{"formula": "TiSi2(111) surface reaction SiH2I2* → SiHI2* + H* (C54 structure, Si-terminated slab, 10.3 at./nm² of preadsorbed Cl)", "case": "surface cell area 1.36 nm²", "xc": "harmonic transition-state theory on rev-vdW-DF2", "remark": "this method missed its lab check on clean surfaces' barriers; the surface itself rearranges; the layer rearranges into a lower form than its reference; the layer has a lower arrangement that the search missed; counts from the reactant's rearranged layer; may include a further rebuilding of the surface; the barrier may be too low, as DFT didn't follow the whole path", "log10 of the forward rate coefficient in s⁻¹ at 200 °C": -2.7, "log10 of the forward rate coefficient in s⁻¹ at 300 °C": 0.1, "log10 of the forward rate coefficient in s⁻¹ at 400 °C": 2.0}
{"formula": "the reaction Si2H6* + F* → SiH3SiH2* + HF* on Si-terminated PtSi(011) (axes b < a < c) precovered with 5.1 F per nm²", "case": "1.58 nm² cell", "xc": "harmonic transition-state theory on rev-vdW-DF2", "remark": "this method missed its lab check on clean surfaces' barriers; it may split as it lands; the surface itself rearranges; only an estimate, as no saddle converged", "log10(k_f/s⁻¹) at 200 °C, per site at unit coverages": -5.8, "log10(k_f/s⁻¹) at 300 °C, per site at unit coverages": -2.8, "log10(k_f/s⁻¹) at 400 °C, per site at unit coverages": -0.7}